With GGA-PBE, we obtain for Pb2TiSnO6 [P4/mmm] (remark: doubtful) a CBM effective mass of 0.75 m_e.

Calculations on AgH4GaO4 [P2/m] (at 2 GPa) with PBE+D3(BJ) (remark: doubtful: the differences between the cells may be largely numerical noise or rounding) yield a CBM effective mass of 0.36 m_e.

With GGA-PBE, we obtain for an atomically thin sheet of As4P3Br3 (-1.2% uniaxial strain along a shortest lattice vector) (remark: doubtful) a CBM depth below vacuum of 4.43 eV.

Calculations on Mn3Fe3Sn2 [P4mm] with LAK (remark: doubtful) yield an atomic volume of 16.3 A^3/atom.

Calculations on a sheet of Mo3WS8 (+3.2% biaxial strain in its plane) with PET-MAD-S 1.6 (machine-learned potential) yield an energy relative to the unstrained structure of 31.64 meV per atom and an avg. in-plane σ2D (tension > 0) of 4.890 N/m.

With DFT-LDA, we obtain for tungsten(V) oxide [Pmmn] (on the lattice of Cr2O5) a calculated bandgap of 0.24 eV.

Calculations on PbTiTa2Se8 [Cm] (+0.8% biaxial strain in the (001) plane) with GGA-PBE yield a calculated bandgap of 0.00 eV.

Calculations on Al4C2Ge [R3m] with rev-vdW-DF2 yield an atomic volume of 14.6 A^3/atom.

With GGA-PBE, we obtain for NaYBiI [P4/mmm] a calculated bandgap of 0.00 eV.

With r2SCAN meta-GGA, we obtain for ZnCdGeSiO6 [R3] (+2% uniaxial strain along [0001]) a CBM effective mass of 0.28 m_e.

With SCAN, we obtain for PdAgAl4 [R-3m] (at 7.5 GPa) a calculated bandgap of 0.00 eV.

Calculations on ScZnAlC2 [P-4m2] (at 8 GPa) with GGA-PBEsol yield a ΔV/V0 of -5.545 %.

Calculations on thorium dodecaboride [Fm-3m] (at 2.5 GPa) with SevenNet-l3i5 (machine-learned potential) yield an atomic volume of 8.3 A^3/atom.

Calculations on Mn2Ir2SnSi [Pmn21] (-1% biaxial strain in the (001) plane) with PET-OMat-S (machine-learned potential) yield an energy relative to the unstrained structure of 0.816 meV per atom and a mean in-plane stress σ∥ (positive = tensile) of -0.870 GPa.

Calculations on Hf3Cu4Ge2 [P-62m] (+3.6% uniaxial strain along [11-20]) with r2SCAN meta-GGA yield a mean density of states in a window of roughly ±0.2 eV centred on EF of 0.351 states/eV per atom, an energy relative to the unstrained structure of 9.709 meV per atom and an applied uniaxial stress (σ > 0 for tension) of 5.429 GPa.

With GGA-PBE, we obtain for cubic Ba2BiTaO6 [Fm-3m] a ρ of 7.702 g cm⁻³, a nearest-neighbor distance averaged over all atoms of 2.253 Å, a lattice parameter a of 8.689 Å and a minimum pair distance r_min around Bi sites of 2.340 Å.